DFT results

Compound & Symmetry & Functional & Result & measured \\
\hline
orthorhombic NiTi₂B₂ & Cmmm & r2SCAN+rVV10, from the optical spectrum & plasma frequency ω_p of the free electrons 4.15 eV & - \\
orthorhombic Li₂RbP & Pmmn & r2SCAN+rVV10 & crystallographic density D_x 2.35 g/cc; energy above the convex hull of competing phases -11 meV/atom; cohesive energy E_c 2.56 eV per atom & - \\
monoclinic BeSiAsP & Cc & r2SCAN+rVV10 & maximum acousto-optical figure of merit n⁶p²/(ρv³) for longitudinal sound waves 4.34 10⁻¹⁵ s³/kg; Brillouin figure (n⁷p²/ρv)_max 175 10⁻⁹ m² s/kg; orientation-averaged dn/dp -0.55 10⁻³ per GPa; highest photoelastic stress coefficient 15.69 per TPa & - \\
zinc-blende BeTe & - & HSE & computed direct band gap 4.48 eV & smallest direct gap = 4.1 eV (zinc blende, 300 K, optical reflection) \\